LDA run on AuV (P4/nmm) (remark: doubtful) finished: ΔEf = -0.02 eV/atom
r²SCAN+D4 run on Ga4CdZnO8 (C2/m) finished: ΔEf = -1.89 eV/atom
HISS run on Fe3Ni5 (P2/m) (remark: doubtful: it relaxed to a cell whose proportions differ from the given one's by over 8%) finished: volume per atom = 12.0 Å³/atom
r²SCAN+D4 run on Na4Fr4TeSe3 (I4mm) finished: electron band mass = 0.22 m_e
PBEsol run on InGaAl4N6 (P3m1) finished: volume per atom = 11.4 Å³/atom
r2SCAN run on TlBa2KI6 (R3) finished: lowest zone-center optical phonon frequency (negative if imaginary) = 23.22 cm^-1, ⟨ε∞⟩ = 3.197, long-wavelength index of refraction (isotropic average) = 1.788, refractive index difference ne − no = -0.017
PBEsol run on Ge5SnS5Te (P3m1) (remark: without LO-TO splitting) finished: ω_max(Γ) = 327 cm^-1
HSE06+BSE run on TiAl2CaO6 (R-3) finished: lowest direct exciton binding energy = 1.512 eV, lowest bright exciton energy = 3.838 eV, RI at 589 nm (incl. excitons) = 1.983